First-principles data

P on Si's site next to Ti on Hf's site in HfSiO4 (space group I41/amd) (charge +1, C2v symmetry) was studied in HSE06 at r2SCAN's lattice, where its mean P–O distance (defect P to 4 O neighbours) equals 1.539 angstrom.